Simulation summary

transition-state theory on r²SCAN+rVV10 gives a single Ag adatom on Ir(111) under 3% of biaxial tension (remark: not checked against measurements; the program warned about an electronic state) a jump rate per path along the easiest diffusion direction at 25 °C of 1.1e+10 s⁻¹ and a jump rate per path along the easiest diffusion direction at 100 °C of 2.9e+10 s⁻¹.
transition-state theory on RPBE with r²SCAN+rVV10's prefactor gives isolated Cu_ad on Au(111) (biaxial tension, ε = 1.5%) (remark: not checked against measurements; only a scale, as the barrier is under 3 kT) a jump rate per path along the easiest diffusion direction at 100 °C of 1.5e+11 s⁻¹, a jump rate per path along the easiest diffusion direction at 250 °C of 3.4e+11 s⁻¹ and a jump rate per path along the easiest diffusion direction at 400 °C of 5.5e+11 s⁻¹.
transition-state theory on PBEsol predicts that an individual tungsten adatom on a two-monolayer pseudomorphic molybdenum film on Ru(0001) (remark: not checked against measurements; the adatom is partly embedded, or the surface buckles under it; the added element's arrangement is assumed; the prefactor is assumed, and may be tenfold off) has a jump rate per path along the easiest diffusion direction at 25 °C of 3.1e+06 s⁻¹, a jump rate per path along the easiest diffusion direction at 100 °C of 7.1e+07 s⁻¹, a jump rate per path along the easiest diffusion direction at 250 °C of 2.8e+09 s⁻¹ and a jump rate per path along the easiest diffusion direction at 400 °C of 2.3e+10 s⁻¹.
transition-state theory on r²SCAN+rVV10 gives a single Mg adatom on Ag(100) (remark: this method missed its lab check on barriers) a jump rate per path along the easiest diffusion direction at 25 °C of 4.4e+06 s⁻¹, a jump rate per path along the easiest diffusion direction at 100 °C of 7.3e+07 s⁻¹, a jump rate per path along the easiest diffusion direction at 250 °C of 1.8e+09 s⁻¹ and a jump rate per path along the easiest diffusion direction at 400 °C of 1e+10 s⁻¹.
transition-state theory on PBEsol with r²SCAN+rVV10's prefactor gives a single Ni adatom on Si(100)-(2×1), with one OH and one H on each dimer, and every OH on the same side of the row (remark: the same calculation in r2SCAN+rVV10 missed its lab check on barriers; it lies within the top layers, so is no ordinary adatom; the saddle lies beneath the surface) a jump rate per path along the easiest diffusion direction at 25 °C of 0.082 s⁻¹, a jump rate per path along the easiest diffusion direction at 100 °C of 47 s⁻¹, a jump rate per path along the easiest diffusion direction at 250 °C of 65000 s⁻¹ and a jump rate per path along the easiest diffusion direction at 400 °C of 3.6e+06 s⁻¹.